Calculated properties

r²SCAN+rVV10 gives CaIn2Sb in #119 a real dielectric function ε1(633 nm) of -13 and a dielectric loss factor ε″ at 633 nm wavelength of 36.
r2SCAN predicts that La3YAl4 in P4/mmm has an absorption cross section per particle volume (C_abs/V) for a small sphere immersed in water, 400 to 700 nm of 13 μm²/μm³ and an absorption cross section per particle volume (C_abs/V) for a small sphere immersed in water, 700 to 1350 nm of 3.1 μm²/μm³.
r²SCAN+rVV10 predicts that Ba4Rh in #65 has an elastic shear modulus of 5.2 GPa, an elastic modulus (E) of 13.5 GPa, a Poisson's ratio of 0.29, a D_calc of 4.28 g/cm3, a K of 10.6 GPa and a Ranganathan–Ostoja-Starzewski anisotropy index of 3.3.
r²SCAN shifted to the HSE06 gap predicts that scheelite europium orthovanadate has a n(E ⊥ c) at 589 nm of 2.31 and a c-axis refractive index at 589 nm of 2.19.
r²SCAN+U predicts that Rb2NaMnF6 in I4/mmm has an electron effective mass in the ab plane of 3.6 m0.
r2SCAN gives CsF3MoO2 in #74 a per-atom electron population of the occupied F(2p) states of 5.6 and a centre of gravity of the occupied F 2p states with respect to the top of the valence band of -2.92 eV.
r2SCAN gives Sc2PdIn in P4/mmm a ρλ along the worst axis of 14.3 ×10⁻¹⁶ Ω m².
r²SCAN+rVV10 gives AgFrS3Th in #63 a zz component of the Fr electric-field-gradient tensor in its principal axis system of 16.1 ×10²¹ V/m², an EFG asymmetry (Fr) of 0.14, a zz component of the Ag electric-field-gradient tensor in its principal axis system of -3.82 ×10²¹ V/m², an EFG asymmetry (Ag) of 0.45, a zz component of the Th electric-field-gradient tensor in its principal axis system of -16.1 ×10²¹ V/m² and an EFG asymmetry (Th) of 0.81.
r²SCAN+U+rVV10 gives CaCl6CrK in #163 a zz component of the Cl electric-field-gradient tensor in its principal axis system of 11.3 ×10²¹ V/m², an EFG asymmetry (Cl) of 0.39, a Cl NQCC (absolute value) of 22.3 MHz and a highest nuclear quadrupole resonance frequency of chlorine of 11.4 MHz.
r²SCAN+rVV10 gives Ba19In9N9 in #12 a distance between the nearest barium and nitrogen atoms of 2.45 Å and an In–In nearest-neighbor distance of 2.94 Å.
r2SCAN predicts that CuFe2S4 in #160 has a bulk modulus B of 107 GPa.
r2SCAN gives Ge2Ni2Np in #139 an absorption cross section per particle volume (C_abs/V) for a small sphere immersed in water, 400 to 700 nm of 19 μm²/μm³ and an absorption cross section per particle volume (C_abs/V) for a small sphere immersed in water, 700 to 1350 nm of 8.2 μm²/μm³.
r2SCAN gives K2HfF6 in C2/c an electron mass 5° off the c-axis of 2.8 m0, a CB effective mass me* at 5° from the a* direction of 16 m0 and an electron m* (∥ b) of 16 m0.
r2SCAN predicts that Pd4Se in #114 has a N_4d(EF) of Pd in states/(eV·Pd atom) of 0.40 and a N_4p(EF) of Se in states/(eV·Se atom) of 0.36.
r²SCAN shifted to the HSE06 gap gives rubidium hydrogen sulfate in #14 an optical absorption edge at 1 μm⁻¹ (direct transitions only) of 8.70 eV, a calculated absorption onset energy minus bandgap of 1.29 eV, an optical absorption edge at 10 μm⁻¹ (direct transitions only) of 9.55 eV, a direct absorption coefficient at 589 nm of 0.00 per μm and a η_max of an ideal 0.5 μm thick solar cell (direct transitions only) of 0.0 %.
r2SCAN predicts that NbNi2Sn in #194 has an average QTAIM atomic volume of Ni of 13.3 Å^3, an average QTAIM atomic volume of Nb of 14.5 Å^3 and an average QTAIM atomic volume of Sn of 18.2 Å^3.